Computed values

DFT (PBEsol) predicts that ZnBi2 (space group P-3m1) (+5.4% shear strain between [1-100] and [0001]) has an average Fermi velocity of 7.756 10⁵ m/s and a shear stress σs of 1.377 GPa.